crystal, space group, theory, E_f [eV/atom]
PdNbS3, "C2/m, monoclinic", r2SCAN+rVV10, -0.89
BaCoPtO4, P-1, r2SCAN+U, -1.61
CuOHBr, "P21/c, monoclinic", r2SCAN+rVV10, -0.76
Cu3YO6, "P-3m1, trigonal", r2SCAN, -1.36